Calculated properties

Within HISS, interstitial H near the interface of monoclinic HfO2(001) on amorphous SiO2 (0.5 Å into the amorphous SiO2 from interface 1, bonded to 1 O at charge +1, bonded to 2 Hf at charge -1) (remark: one site in one model; a metastable level in HSE06; the H stays a proton, with its electrons on the stack's own atoms; the same calculation in HSE06 missed its lab check) is found to have a thermodynamic transition level ε(+1/0) referenced to the valence band maximum of monoclinic HfO<sub>2</sub> of 6.11 eV.